According to r²SCAN+U, Mn3CrP6Te2O24 (P1) has a single-crystal elastic constant C24 of 2.2 GPa, a single-crystal elastic constant C25 of -2.3 GPa, a single-crystal elastic constant C26 of -5.0 GPa, a single-crystal elastic constant C34 of 5.5 GPa, a single-crystal elastic constant C35 of -10.1 GPa and a single-crystal elastic constant C36 of -3.3 GPa. According to r²SCAN+rVV10, silver mercury chloride (Ag4HgCl7) (P-1) has a single-crystal elastic constant C44 of 12.4 GPa, a single-crystal elastic constant C55 of 7.3 GPa, a single-crystal elastic constant C66 of 8.3 GPa, a single-crystal elastic constant C14 of -2.2 GPa, a single-crystal elastic constant C15 of 0.7 GPa and a single-crystal elastic constant C16 of 2.2 GPa. According to r²SCAN+rVV10, C6H6CuN2O4 (C2/c) has a single-crystal elastic constant C46 of -4.9 GPa. According to DFT (r2SCAN), SrZnOSe (P63mc) has a single-crystal elastic constant C11 of 113 GPa, a single-crystal elastic constant C12 of 51.0 GPa, a single-crystal elastic constant C13 of 38.8 GPa, a single-crystal elastic constant C33 of 87.0 GPa and a single-crystal elastic constant C44 of 30.9 GPa. At the DFT (r2SCAN) level, V8Ga2Al (C2/m) shows a single-crystal elastic constant C44 of 82.0 GPa, a single-crystal elastic constant C55 of 55.7 GPa, a single-crystal elastic constant C66 of 93.2 GPa, a single-crystal elastic constant C15 of -14.7 GPa, a single-crystal elastic constant C25 of 25.2 GPa and a single-crystal elastic constant C35 of -6.8 GPa. At the DFT (r2SCAN) level, CaEu2SbO6 (P21/c) shows a single-crystal elastic constant C11 of 227 GPa, a single-crystal elastic constant C12 of 109 GPa, a single-crystal elastic constant C13 of 87.3 GPa, a single-crystal elastic constant C22 of 232 GPa, a single-crystal elastic constant C23 of 86.9 GPa and a single-crystal elastic constant C33 of 221 GPa. According to DFT (r2SCAN), barium magnesium fluoride (Ba2MgF6) (I4/mmm) has a single-crystal elastic constant C11 of 133 GPa, a single-crystal elastic constant C12 of 35.9 GPa, a single-crystal elastic constant C13 of 46.1 GPa, a single-crystal elastic constant C33 of 90.9 GPa, a single-crystal elastic constant C44 of 40.2 GPa and a single-crystal elastic constant C66 of 33.5 GPa. According to DFT (r2SCAN), lanthanum palladium zinc germanide (La2Pd4ZnGe3) (P-4m2) has a single-crystal elastic constant C11 of 173 GPa, a single-crystal elastic constant C12 of 57.9 GPa, a single-crystal elastic constant C13 of 107 GPa, a single-crystal elastic constant C33 of 149 GPa, a single-crystal elastic constant C44 of 40.1 GPa and a single-crystal elastic constant C66 of 11.1 GPa. At the r²SCAN+rVV10 level, C18H13NO (C2/c) shows a single-crystal elastic constant C46 of -2.7 GPa. At the DFT (r2SCAN) level, Zr2IrAs (P21/m) shows a single-crystal elastic constant C44 of 92.6 GPa, a single-crystal elastic constant C55 of 63.6 GPa, a single-crystal elastic constant C66 of 87.1 GPa, a single-crystal elastic constant C15 of -26.5 GPa, a single-crystal elastic constant C25 of -9.3 GPa and a single-crystal elastic constant C35 of -11.5 GPa. At the DFT (r2SCAN) level, magnesium sulfide (MgS2) (Pa-3) shows a single-crystal elastic constant C11 of 124 GPa, a single-crystal elastic constant C12 of 37.5 GPa and a single-crystal elastic constant C44 of 41.2 GPa. According to DFT (r2SCAN), intermetallic La2ZnGa2 (C2/m) has a single-crystal elastic constant C46 of 0.6 GPa. At the DFT (r2SCAN) level, Rb4H4Te2O10·10H2O (P-1) shows a single-crystal elastic constant C45 of 0.3 GPa, a single-crystal elastic constant C46 of -0.5 GPa and a single-crystal elastic constant C56 of -0.5 GPa. At the DFT (r2SCAN) level, magnesium manganese selenide (MgMn2Se3) (Immm) shows a single-crystal elastic constant C11 of 128 GPa, a single-crystal elastic constant C12 of 40.0 GPa, a single-crystal elastic constant C13 of 43.6 GPa, a single-crystal elastic constant C22 of 129 GPa, a single-crystal elastic constant C23 of 41.3 GPa and a single-crystal elastic constant C33 of 126 GPa. At the DFT (r2SCAN) level, potassium copper selenide (KCuSe) (P63/mmc) shows a single-crystal elastic constant C11 of 106 GPa, a single-crystal elastic constant C12 of 37.8 GPa, a single-crystal elastic constant C13 of 15.0 GPa, a single-crystal elastic constant C33 of 48.8 GPa and a single-crystal elastic constant C44 of 18.0 GPa. At the DFT (r2SCAN) level, Nb2FeRuSb2 (Pm) shows a single-crystal elastic constant C46 of -11.1 GPa. According to r²SCAN+rVV10, GaPTeSe3 (P1) has a single-crystal elastic constant C44 of 26.1 GPa, a single-crystal elastic constant C55 of 28.2 GPa, a single-crystal elastic constant C66 of 15.0 GPa, a single-crystal elastic constant C14 of 0.7 GPa, a single-crystal elastic constant C15 of -1.8 GPa and a single-crystal elastic constant C16 of 0.1 GPa. At the r²SCAN+U level, Cu2NiV3(PO4)6 (P1) shows a single-crystal elastic constant C45 of 8.2 GPa, a single-crystal elastic constant C46 of -4.8 GPa and a single-crystal elastic constant C56 of 0.8 GPa. At the DFT (r2SCAN) level, intermetallic HfTiNbSn (P4mm) shows a single-crystal elastic constant C11 of 171 GPa, a single-crystal elastic constant C12 of 116 GPa, a single-crystal elastic constant C13 of 92.9 GPa, a single-crystal elastic constant C33 of 193 GPa, a single-crystal elastic constant C44 of 75.9 GPa and a single-crystal elastic constant C66 of 61.1 GPa. According to DFT (r2SCAN), intermetallic Pt2Ag3Au4 (C2/m) has a single-crystal elastic constant C44 of 50.6 GPa, a single-crystal elastic constant C55 of 59.0 GPa, a single-crystal elastic constant C66 of 40.7 GPa, a single-crystal elastic constant C15 of -5.2 GPa, a single-crystal elastic constant C25 of 3.0 GPa and a single-crystal elastic constant C35 of -5.4 GPa. At the DFT (r2SCAN) level, intermetallic Sr4Ir2Zn3 (C2/m) shows a single-crystal elastic constant C11 of 61.1 GPa, a single-crystal elastic constant C12 of 33.6 GPa, a single-crystal elastic constant C13 of 19.9 GPa, a single-crystal elastic constant C22 of 80.1 GPa, a single-crystal elastic constant C23 of 19.8 GPa and a single-crystal elastic constant C33 of 47.8 GPa. At the DFT (r2SCAN) level, intermetallic ScPdAg (Cmcm) shows a single-crystal elastic constant C11 of 144 GPa, a single-crystal elastic constant C12 of 98.1 GPa, a single-crystal elastic constant C13 of 120 GPa, a single-crystal elastic constant C22 of 156 GPa, a single-crystal elastic constant C23 of 67.6 GPa and a single-crystal elastic constant C33 of 152 GPa. At the DFT (r2SCAN) level, intermetallic Co2TiIn (Fm-3m) shows a single-crystal elastic constant C11 of 242 GPa, a single-crystal elastic constant C12 of 103 GPa and a single-crystal elastic constant C44 of 107 GPa. At the r²SCAN+rVV10 level, potassium ytterbium diselenide (KYbSe2) (R-3m) shows a single-crystal elastic constant C11 of 74.3 GPa, a single-crystal elastic constant C12 of 21.1 GPa, a single-crystal elastic constant C13 of 26.1 GPa, a single-crystal elastic constant C33 of 62.2 GPa, a single-crystal elastic constant C44 of 26.3 GPa and a single-crystal elastic constant C14 of 11.7 GPa. According to r²SCAN+rVV10, HgS (I-43m) has a single-crystal elastic constant C11 of 50.2 GPa, a single-crystal elastic constant C12 of 45.1 GPa and a single-crystal elastic constant C44 of 14.7 GPa. According to DFT (r2SCAN), Li2BeGeS4 (I-4) has a single-crystal elastic constant C11 of 80.7 GPa, a single-crystal elastic constant C12 of 27.9 GPa, a single-crystal elastic constant C13 of 44.6 GPa, a single-crystal elastic constant C33 of 68.8 GPa, a single-crystal elastic constant C44 of 42.1 GPa and a single-crystal elastic constant C66 of 28.4 GPa. At the DFT (r2SCAN) level, intermetallic Nb6MoIn (Pm-3) shows a single-crystal elastic constant C11 of 302 GPa, a single-crystal elastic constant C12 of 121 GPa and a single-crystal elastic constant C44 of 54.2 GPa. At the r²SCAN+U level, CsTi3Si2O(PO4)6 (C2/c) shows a single-crystal elastic constant C11 of 107 GPa, a single-crystal elastic constant C12 of 4.2 GPa, a single-crystal elastic constant C13 of 37.4 GPa, a single-crystal elastic constant C22 of 105 GPa, a single-crystal elastic constant C23 of 35.3 GPa and a single-crystal elastic constant C33 of 130 GPa. At the DFT (r2SCAN) level, Ba2ZnS2F2 (P-4m2) shows a single-crystal elastic constant C11 of 109 GPa, a single-crystal elastic constant C12 of 28.8 GPa, a single-crystal elastic constant C13 of 44.9 GPa, a single-crystal elastic constant C33 of 75.8 GPa, a single-crystal elastic constant C44 of 37.8 GPa and a single-crystal elastic constant C66 of 26.4 GPa. At the r²SCAN+rVV10 level, Y2SbTe (R-3m) shows a single-crystal elastic constant C11 of 116 GPa, a single-crystal elastic constant C12 of 33.8 GPa, a single-crystal elastic constant C13 of 49.2 GPa, a single-crystal elastic constant C33 of 95.5 GPa, a single-crystal elastic constant C44 of 56.7 GPa and a single-crystal elastic constant C14 of 22.8 GPa. According to DFT (r2SCAN), intermetallic Ba2Ca (R-3m) has a single-crystal elastic constant C11 of 14.2 GPa, a single-crystal elastic constant C12 of 11.6 GPa, a single-crystal elastic constant C13 of 2.7 GPa, a single-crystal elastic constant C33 of 25.0 GPa, a single-crystal elastic constant C44 of 5.1 GPa and a single-crystal elastic constant C14 of -0.6 GPa. According to DFT (r2SCAN), calcium gold silicide (Ca3Au4Si2) (C2/m) has a single-crystal elastic constant C11 of 106 GPa, a single-crystal elastic constant C12 of 56.5 GPa, a single-crystal elastic constant C13 of 49.4 GPa, a single-crystal elastic constant C22 of 158 GPa, a single-crystal elastic constant C23 of 61.2 GPa and a single-crystal elastic constant C33 of 106 GPa.